DFT results

monoclinic hafnium oxide (space group P2_1/c, No. 14), Cu replacing Hf, net spin 1 μB at charge 0 and 2 μB at charge -1, in a metastable form at charge 0 by HISS (remark: the same atoms are lower as another defect; may be a broken-symmetry spin state; the spin is unsure; such values missed their lab check) => vertical transition energy for radiative electron capture, initial charge state 0 4.09 eV